Simulation summary

formula & space group & system & method & remark & result \\
\hline
fluorine substituting for oxygen in amorphous indium gallium oxide with In:Ga = 3:1 & - & oxygen position formerly bound to one gallium (1.97 Å) and three indium atoms (2.12, 2.19, 2.32 Å) & DD-PBE0 & a learned potential made the glass; not checked against measurements; one site in one model & trap depth E_c − E_t (+/-) -0.90 eV \\
P-4m2 Si3Ge doped with 1.5×10²¹ cm⁻³ B (4.17% of the Si sites) & - & ordered alloy, periodic array of neutral dopants, site beside 4 Si, at the undoped r2SCAN lattice, site symmetry -42m, no spin-orbit coupling & DFT-r2SCAN & the same calculation in HSE06 missed its lab check; another form is close in energy, and other methods may prefer it & free-hole optical mass m_opt 0.375 m₀; bare plasma frequency ω_p 2.35 eV \\
diamond cubic Si & Fd-3m & interstitial F next to interstitial O, charge 0, spin 1/2, about Cs symmetry, nucleus: Si with 3 Si at 2.31 to 2.33 Å and 1 F at 2.40 Å, with the most spin & DFT-HSE06 & this charge is never the stable one; the isotropic part lacks core polarization & isotropic ²⁹Si hyperfine parameter A_iso -132 MHz; ²⁹Si dipolar hyperfine coupling T (A∥ = a_iso + 2T) -44.5 MHz \\
(OH + H)/Si0.5Ge0.5(100) (Si–OH and Ge–H on each dimer, alternate sides of the row) & - & surface Si atom (bonded to Si and Ge, and to 2 O of the adsorbate; 1.3 Å below the adsorbate-free surface's top heavy atom) beside reacted H2O2 (split into O (on Si), OH (on Si) and H2O (with OH from the slab, with no bond to the surface)), coverage 0.82 × 10¹⁴ cm⁻² & HSE06 ΔSCF on r2SCAN+rVV10 geometries & one random arrangement of the alloy; other products may be lower & Si 2p3/2 core-electron binding energy (CEBE) from the adsorbate-free substrate's vacuum level on a scale anchored to one measured line 105.41 eV; ΔBE(Si 2p3/2) vs. the substrate peak 1.68 eV \\
hydroxylated α-Al2O3(0001), with 15.3 bridging OH per nm² & - & C atom (bonded to 3 H and Al; one of 2 alike) of intact adsorbed AlHMe2, coverage 0.73 per nm² & r2SCAN+rVV10 & - & r(C-H) 1.10 Å; r(C-Al) 1.98 Å; height along the surface normal, measured from the adsorbate-free slab's topmost heavy atom 2.8 Å \\
wet-chemical oxidation of the Ge-Ge bond in a Ge(GeH3)F2-GeH3 cluster representing germanium by aqueous HO2⁻ & - & 1 M etchant, +3 explicit H2O, multi-step oxidation & ωB97M-V/C-PCM//B3LYP-D4 & this method missed its lab check; the change with temperature is unreliable; probably too high, as this functional overestimates saddles with a long O-O bond; ωB97M-V's barriers for Ge and SiGe are far above those from measured etch rates & log10 of the Eyring rate constant per bond (s⁻¹) at 80 °C and 1 M etchant -1.5 \\
hydrogenated amorphous carbon (a-C:H) with 36% H (modelled as C96H54) & - & one Kr atom, at one cell's bottleneck, centred 1.64 Å from the nearest atom of the undisturbed glass, closest contact Kr to H 2.14 Å, at the transition state & r2SCAN+rVV10 & the glass is a bond-switching model & harmonic wavenumber ν̃ of the highest-frequency guest mode in a rigid glass matrix 230 cm-1; 2nd highest harmonic eigenfrequency of the guest with the glass immobilised 120 cm-1 \\
W((CH3)3CN)2* → W((CH3)3CN)* + (CH3)3CN* on the W(110) surface & - & - & rev-vdW-DF2 & this method puts whole depositions too far uphill; a bond is so stretched that an adsorbate may be little more than its pieces; a ligand is bound by another atom than usual & reaction energy with each species adsorbed separately -0.59 eV \\
substitutional nitrogen impurity (N_O) in amorphous Ga2O3 & - & at an O site with original Ga–O bond lengths of 1.86, 1.90 and 1.92 Å & DFT-r2SCAN & a learned potential made the glass; not checked against measurements, and a related check on crystals missed; one site in one model & trap level E_t − E_v (+/-) 0.91 eV \\
a-SiN:H with 20 at.% H (Si44N62H26 model) & - & reaction Si-H + NH3 → Si-NH2 + H2 of one molecule with one Si-H bond, for a single 1.48 Å bond judged typical, the attacked silicon binding hydrogen at 1.48 Å and three nitrogen atoms at 1.73, 1.74 and 1.81 Å, the leaving hydrogen binding 1 Si & r2SCAN+rVV10 & the glass is a bond-switching model; includes a lasting rearrangement of the glass & ZPE correction to the energy of the unreacted molecule next to the bond (relative to the free gas and bare glass) 0.11 eV; ΔZPE‡ relative to the separated gas molecule and glass host -0.01 eV; vibrational zero-point term in the reaction energy (starting from the free molecule and the gas-free glass, ending with the by-product as free gas) -0.17 eV \\
selenium-doped phosphorene, selenium on the phosphorus site, free-standing monolayer & - & - & r2SCAN+rVV10 with spin–orbit coupling & such values missed their lab check & trap level E_t − E_v (+/0) 0.04 eV; trap depth E_c − E_t (+/0) 0.99 eV; (+1/0) transition level referenced to vacuum -5.15 eV; trap level E_t − E_v (0/-) 1.13 eV; trap depth E_c − E_t (0/-) -0.10 eV; (0/-1) transition level referenced to vacuum -4.06 eV \\
amorphous SiO2 with 4.1 OH per nm² & - & reaction O-H* + SiMe3(NMe2) → O-SiMe2(NMe2)* + CH4 (first ligand exchange), 1.45 nm² cell & RPBE//r2SCAN+rVV10 & r2SCAN+rVV10 missed its lab check on barriers; a higher saddle may lie on the way; a lower path may exist; one patch of a glass that a learned potential made & barrier height referenced to the adsorbed state 1.55 eV; E_TS − E(separated reactants) 1.69 eV; E_b,rev referenced to the adsorbed products 2.52 eV; energetic span δE, max(E_j − E_i) with state j after state i, desorption included 1.69 eV \\
initially bare Al(111), after adsorbing 10.9 Cl per nm² & - & 0.83 nm² cell & RPBE//r2SCAN+rVV10 & a rebuilt layer, which a real surface needn't reach; r2SCAN+rVV10 missed its lab check on level shifts & electron work function 5.58 eV; shift in work function (ΔΦ) caused by the surface modification 1.56 eV \\
wz-GaN with a cation-site Sc concentration of 37.5% & - & zero external stress, random alloy modelled by one Ga30Sc18N48 SQS & DFT-PBEsol & not checked against measurements & v_L along c at constant D 6.81 km s⁻¹ \\
beta-silicon nitride & - & Os replacing Si, total magnetic moment 1 μB for q = +1 and 0 μB for q = 0 & DFT-HSE06 & such values missed their lab check & full width at half maximum of the emission band at 0 K for electron capture at charge +1 0.50 eV; FWHM at 0 K of the luminescence from hole capture by a centre of charge 0 0.49 eV \\
freestanding anatase (I41/amd) TiO2 (001) slab with 5 cation layers & - & no adsorbates & r2SCAN+rVV10 & not checked against measurements; the k-mesh can miss a band edge & energy from the valence band maximum to the vacuum level (average of both surfaces) 6.77 eV; electron affinity averaged over both surfaces 4.54 eV; computed E_gap (counting any surface states) 2.22 eV \\
MoCl4* + SiH3* → MoCl3* + SiH3Cl* on Mo(111) & - & - & RPBE//rev-vdW-DF2 & this method puts whole depositions too far uphill & reaction energy with each species adsorbed separately -0.36 eV \\
InGaZnO4 in the amorphous phase & - & Ga atom (bonded to 4 O; 2.82 Å from the defect) at an O vacancy (charge +2; the missing O was bonded to 1 In and 2 Zn; nearest metals In at 2.2 Å, Zn at 2.4 Å, Zn at 2.5 Å, Ga at 2.7 Å and Ga at 2.8 Å) & DFT-r2SCAN & such values missed their lab check; a learned potential made the glass & C_Q(⁷¹Ga) 16.9 MHz; EFG tensor asymmetry 0.62 \\
F_Nb defect 2.2 Å below the Nb(110) surface & - & F moves off-site on relaxation & rev-vdW-DF2 & - & F z-coordinate relative to the top atoms of the clean slab (positive towards vacuum) -3.17 Å; deviation of the fluorine atom from the regular lattice position 1.25 Å; closest fluorine–niobium contact distance 2.24 Å; Bader effective charge of F -0.83 e; Δr_max (host atoms) 0.22 Å \\
amorphous In-Zn oxide (In:Zn = 1:2) & - & O atom (bonded to 1 In and 3 Zn; 2.71 Å from the defect) at interstitial H (charge -1; as H on metal; nearest metals Zn at 1.6 Å, In at 2.0 Å, Zn at 2.3 Å, Zn at 2.8 Å and In at 3.3 Å) & DFT-r2SCAN & not checked against measurements; a learned potential made the glass; usually not the lowest form at this charge; without the cell's charged background, about 0.2 eV higher per unit of positive charge; with the core hole its sign may differ & ΔE_B(O 1s, initial state) with respect to the pristine-film O average 0.21 eV; initial-state O 1s core-level binding energy shift relative to the same atom in the defect-free structure -0.20 eV \\
BeCl⁻ formation by electron attachment to gas-phase BeCl2 with loss of a neutral chlorine atom & - & - & r2SCAN-D4//ωB97X-D3(BJ) & not checked against measurements & thermochemical reaction threshold ΔE(0 K) 4.49 eV \\
O-deficient site (V_O) with added N close to the a-Al2O3/a-SiO2 interface & - & depth in a-Al2O3 = 1.2 Å, relative to interface 1 & TASK & one site in one model; the glass itself may hold the carrier; includes a wider rearrangement of the stack; the same calculation in HSE06 missed its lab check & trap energy E_T − E_V for the +2/+1 transition, with respect to the a-Al2O3 valence band 0.52 eV; trap energy E_T − E_V for the +1/0 transition, with respect to the a-Al2O3 valence band 0.75 eV \\
CH3CH2CH2CH adsorbed on Ni(111) & - & - & rev-vdW-DF2 & - & Bader charge on the adsorbate (net) -0.31 e; adsorbate-induced work function change, one adsorbate per 0.85 nm² -0.68 eV; upper end of the adsorbate's harmonic vibrational spectrum 3005 cm-1 \\
monoclinic ordered In0.125Al0.875N & Cm & La replacing Al, alloy with ordered site occupancy, 2a crystallographic site with 4 adjacent nitrogen atoms, 1.91 Å away on average & DFT-HSE06 & - & ZPL of the conduction-band-to-defect transition (initial charge state +1) 4.19 eV; lattice relaxation energy for electron capture by the +1 charge state 0.66 eV; mean phonon energy of the q → q − 1 electron-capture transition with q = +1 66 meV; lower limit of the Huang-Rhys parameter for electron capture at q = +1 9.9; classical barrier for nonradiative electron capture in the +1 charge state 4.76 eV; emission peak energy for radiative electron capture in charge state +1 3.53 eV \\